Q: What does DFT-r2SCAN give for S at the coincidence interface of Ir(111) with bcc Ta(110) (one impurity atom per 0.77 nm², near-coincidence match of 6:5 surface cells, in-plane rotation 19.5°, misfit accommodated by straining the tantalum 0.8% and -1.3%) (remark: not checked against measurements; an idealized interface, with no sites tried inside the Ta; the conductor would break within itself first)?
A: The free-surface segregation energy from a substitutional site in bulk Ir (negative if bound) (solute on the Ta fracture surface) is -6.26 eV.

Q: What does r2SCAN+rVV10 give for Cl at the CSL interface of Ir(111) with two graphene layers (0.83 nm² per solute atom, 13:16 coincidence of surface unit cells, 13.9° in-plane rotation, strain in graphene of -0.5% and -0.5%) (remark: not checked against measurements; an idealized interface, with no sites tried inside the graphene)?
A: The free-surface segregation energy from a substitutional site in bulk Ir (negative if bound) (solute on the graphene fracture surface) is -3.88 eV.